We ran PET-MAD-S 1.6 (machine-learned potential) on a neutral Cu-site vacancy (V$_\text{Cu}$) in a sheet of CuCdAsBr (36-atom supercell, referenced to the pure elements) and found that its formation energy E$_{f}$ is 0.86 eV.

We ran r²SCAN on the CsSbF$_{6}$(11-20) surface (#148) (7.6 Å thin film) (remark: doubtful) and found that its CBM depth below vacuum is 3.64 eV.

We ran optB88-vdW on the (110) surface of chalcopyrite CdSnP2 (I-42d) (4.2 Å film) and found that its ionization potential is 5.63 eV.

We ran GGA-PBEsol on the PtAg$_{3}$Cu$_{4}$(11-20) surface (#160) (4.1 Å thin film) and found that its surface energy is 1.58 J/m^2.

When N on the O site (N$_\text{O}$) (site 1 of 4) in ordered Cd$_{0.25}$Zn$_{0.75}$O (#156) (25% N doping) is calculated with GGA-PBE, the a-axis length is 3.308 Å, the unit-cell parameter c is 11.17 Å, the average distance from the dopant site to its 4 nearest neighbors is 2.002 Å and the change in cell volume per atom is -0.949 %.

We ran GGA-PBE on Cd$_{3}$CoSe$_{3}$S (#38) and found that its magnetization M is 0.38 μB/atom.

When the WCu(110) surface (#123) (14.9 Å thin film) is calculated with PW91, the electronic density of states near the Fermi level (within about 0.2 eV) is 0.828 states/eV per atom.

When B substituting for C in LiC6 (P6/mmm) (8.33% B) is calculated with DFT-LDA, the electronic density of states near the Fermi level (within about 0.4 eV) is 0.114 states/eV per atom.